Calculated properties

Task: estimate the NEVPT2 result for ZnTa2O6 (P42/mnm).
Answer: energy of Ni²⁺'s ³T2 band 0.94 eV, energy of Ni²⁺'s ³T1(F) band 1.61 eV and energy of Ni²⁺'s ³T1(P) band 3.25 eV

Q: What does NEVPT2 give for Zn<sub>4</sub>Ta<sub>2</sub>O<sub>9</sub> (P-3c1)?
A: The energy of Ni²⁺'s ³T2 band is 0.97 eV, the energy of Ni²⁺'s ³T1(F) band is 1.65 eV and the energy of Ni²⁺'s ³T1(P) band is 3.27 eV.

Task: estimate the NEVPT2 result for CdHfO3 (R-3).
Answer: energy of Ni²⁺'s ³T2 band 0.68 eV, energy of Ni²⁺'s ³T1(F) band 1.19 eV and energy of Ni²⁺'s ³T1(P) band 2.91 eV

Q: What does NEVPT2 give for Ba<sub>2</sub>ZnTeO<sub>6</sub> (Fm-3m)?
A: The energy of Ni²⁺'s ³T2 band is 0.76 eV, the energy of Ni²⁺'s ³T1(F) band is 1.31 eV and the energy of Ni²⁺'s ³T1(P) band is 3.01 eV.

Task: estimate the NEVPT2 result for brannerite-type MgV2O6 (C2/m).
Answer: energy of Ni²⁺'s ³T2 band 0.94 eV, energy of Ni²⁺'s ³T1(F) band 1.63 eV and energy of Ni²⁺'s ³T1(P) band 3.27 eV

Q: What does NEVPT2 give for rock-salt MgO?
A: The energy of Ni²⁺'s ³T2 band is 1.14 eV, the energy of Ni²⁺'s ³T1(F) band is 1.95 eV and the energy of Ni²⁺'s ³T1(P) band is 3.49 eV.

Task: estimate the NEVPT2 result for MgPdTeO<sub>6</sub> (P321).
Answer: energy of Ni²⁺'s ³T2 band 0.98 eV, energy of Ni²⁺'s ³T1(F) band 1.67 eV and energy of Ni²⁺'s ³T1(P) band 3.29 eV

Task: estimate the NEVPT2 result for ZnO (P3m1).
Answer: energy of Ni²⁺'s ³T2 band 0.85 eV, energy of Ni²⁺'s ³T1(F) band 1.45 eV and energy of Ni²⁺'s ³T1(P) band 3.09 eV

Q: What does NEVPT2 give for MgTiTeO<sub>6</sub> (P312)?
A: The energy of Ni²⁺'s ³T2 band is 0.71 eV, the energy of Ni²⁺'s ³T1(F) band is 1.23 eV and the energy of Ni²⁺'s ³T1(P) band is 2.95 eV.

Q: What does NEVPT2 give for ZnPtTeO6 (P312)?
A: The energy of Ni²⁺'s ³T2 band is 0.77 eV, the energy of Ni²⁺'s ³T1(F) band is 1.32 eV and the energy of Ni²⁺'s ³T1(P) band is 3.02 eV.

Task: estimate the NEVPT2 result for MgSiO<sub>3</sub> ilmenite.
Answer: energy of Ni²⁺'s ³T2 band 1.01 eV, energy of Ni²⁺'s ³T1(F) band 1.71 eV and energy of Ni²⁺'s ³T1(P) band 3.31 eV

Q: What does NEVPT2 give for MgTi(BO<sub>3</sub>)<sub>2</sub> (R-3)?
A: The energy of Ni²⁺'s ³T2 band is 0.96 eV, the energy of Ni²⁺'s ³T1(F) band is 1.63 eV and the energy of Ni²⁺'s ³T1(P) band is 3.26 eV.

Q: What does NEVPT2 give for MgS<sub>2</sub>O<sub>7</sub> (P1)?
A: The energy of Ni²⁺'s ³T2 band is 0.81 eV, the energy of Ni²⁺'s ³T1(F) band is 1.41 eV and the energy of Ni²⁺'s ³T1(P) band is 3.10 eV.

Q: What does NEVPT2 give for Mg2ZnTe3O12 (Pbcn)?
A: The energy of Ni²⁺'s ³T2 band is 0.84 eV, the energy of Ni²⁺'s ³T1(F) band is 1.48 eV and the energy of Ni²⁺'s ³T1(P) band is 3.15 eV.